Computed values

Al₆P₂As₃Sb (space group P3m1), Sn replacing As (site 3 of 3), 1 in every 9 substituted; r2SCAN+D3(BJ)-ATM (remark: doubtful); cell spin magnetic moment 0.250 μB; largest single-site spin moment (m_max) 0.037 μB